| Crystal | Symmetry | System | Theory | Mean outward shift of the defect site's first shell of neighbours [Å] | Largest shift of a host atom [Å] |
|---|---|---|---|---|---|
| Ge2HfO8Zr | I-4 | neutral zirconium antisite on the germanium site (site 2 of 2), 24-atom host supercell | PBEsol | 0.186 | 0.190 |
| Al2AsSb | R3m | neutral As vacancy, 28-atom cell | PBE | -0.158 | 0.964 |
| AsGa4PSb2 | P1 | neutral arsenic monovacancy, 32-atom host supercell | r2SCAN | -0.659 | 2.494 |
| KPt2Se3 | R-3m | neutral K vacancy, 24-atom cell | r2SCAN | -0.039 | 0.068 |
| cubic InP | F-43m | neutral phosphorus antisite on the indium site, 32-atom host supercell | PBE | -0.125 | 0.125 |
| HfS4Ti | Pc | neutral hafnium antisite on the titanium site, 24-atom host supercell | PBE | 0.061 | 0.097 |
| Fe6NiPt | P4/mmm | neutral iron monovacancy (next to 10 Fe and 4 Pt), 32-atom host supercell | PBE | -0.022 | 0.050 |
| Cd5Hg2Se8Zn | P1 | neutral cadmium monovacancy (site 2 of 5), 32-atom host supercell | r2SCAN | -0.189 | 0.218 |
| AlAs4Ga2In | Pm | neutral arsenic monovacancy (next to 3 Ga and 1 In), 32-atom host supercell | PBE | -0.181 | 0.954 |
| Si4Ti3Zr | Pm | neutral titanium monovacancy (site 2 of 3), 32-atom host supercell | PBE | -0.093 | 0.136 |
| thiogallate-type Al2CdS4 | - | neutral sulfur monovacancy, 35-atom host supercell | PBEsol | -0.368 | 0.810 |
| Cd4HgSe2Te3 | Imm2 | neutral Se vacancy (site 2 of 2), 30-atom cell | r2SCAN | -0.029 | 0.845 |
| A15 InNb3 | - | neutral indium antisite on the niobium site, 32-atom host supercell | PBEsol | 0.051 | 0.156 |
| AlCr4CuS8 | I-4m2 | neutral copper antisite on the sulfur site (next to 1 Al and 3 Cr), 28-atom host supercell | PBE | 0.076 | 0.125 |
| InN5Sc4 | Immm | neutral nitrogen monovacancy (site 2 of 3), 30-atom host supercell | PBE | 0.057 | 0.143 |
| Ge3SSe3Sn | Pm | neutral germanium monovacancy (next to 1 S and 2 Se), 32-atom host supercell | r2SCAN+rVV10 | -0.035 | 0.209 |